Simulation summary

BaZnAs [C2/m, No. 12] by r2SCAN+rVV10 => 4p-projected electron count per As site in the occupied bands 4.8, occupied As 4p band center relative to the Fermi level -2.34 eV
SrLaAgSe2S [Cmcm, No. 63] by r2SCAN+rVV10 => 4d-projected electron count per Ag site in the occupied bands 9.8, centroid of the occupied Ag 4d PDOS (E_VBM = 0) -3.81 eV, 5d-projected electron count per La site in the occupied bands 1.9, 4f-projected electron count per La site in the occupied bands 0.2, centroid of the occupied La 4f PDOS (E_VBM = 0) -1.21 eV, 4p-projected electron count per Se site in the occupied bands 4.9